According to PBEsol, TiW2Ga intermetallic in P4/mmm, #123 has an ab-plane ρ × λ of 10.41 10⁻¹⁶ Ω m² and a ρ_0λ along c of 13.81 10⁻¹⁶ Ω m².